Calculated properties

rev-vdW-DF2 run on 1H-TaS2 monolayer, free-standing, with one top-side S point vacancy and one Ta atom, in its adsorbed configuration, reached from the upper face (remark: the same calculation in r2SCAN+rVV10 missed its lab check) finished: out-of-plane position relative to the sheet centre plane = 2.01 Å
optB88-vdW//rev-vdW-DF2 run on loss of one Br atom from adsorbed BH2Br to the Mo(321) surface, leaving BH2* and Br* (remark: not checked against measurements) finished: ΔE_rxn (species adsorbed separately) = -1.50 eV
r²SCAN + SOC run on Li-Ag-Al compound LiAg2Al [Fm-3m], at the r2SCAN equilibrium geometry finished: ρ₀λ product (constant mean free path approximation) = 8.80 ×10⁻¹⁶ Ω m²
ωB97X-D3(BJ) run on gas-phase addition of H2 to rhodium mono(acetylacetonate) producing RhH2(acac), acac: acetylacetonate (remark: a species has a lower, rearranged form) finished: Hirshfeld charge on Rh in the product = 0.31 e
r²SCAN run on As grain-boundary diffusion in fcc Cu along the Σ5 (210)[001] symmetric tilt boundary (remark: this method missed its lab check; may depend on the cell's width) finished: migration energy of the As–vacancy pair on Cu sites along [1-20] = 0.78 eV
r²SCAN run on diamond cubic Si [Fd-3m], vacancy complexed with a Li interstitial (V_Si–Li_i), spin state with total moment 2 μB for defect charge +1 and 3 μB for defect charge 0 (remark: the spin is unsure; other motions may carry the capture; from an extrapolated curve; such barriers missed their lab check, and real ones can be far lower) finished: Marcus barrier for electron capture in charge state +1 = 0.75 eV
HSE06 (relaxed in HSE06) run on interstitial chlorine in amorphous indium gallium oxide (In:Ga = 1:1), site average, E_F at the conduction-band edge, referenced to ½Cl2 (remark: a learned potential made the glass; not checked against measurements) finished: charged-state formation energy (q = -1) = -0.39 eV
r²SCAN-D4//ωB97X-D3(BJ) run on ion-pair production in the gas phase (e + ZrF4(PH3) → ZrF3(PH3)⁺ + F⁻ + e) (remark: not checked against measurements) finished: thermodynamic threshold (T = 0 K) = 9.59 eV